Calculated properties

formula	system	functional	remark	segregation energy from a substitutional site in bulk Cu (negative if bound) [eV]
Cl impurity in the Σ27 (115)/[1-10] symmetrical tilt grain boundary of fcc Cu	substituting for Cu 0.3 Å from the boundary plane, one solute atom per 1.00 nm²	r²SCAN	this method missed its lab check	-0.40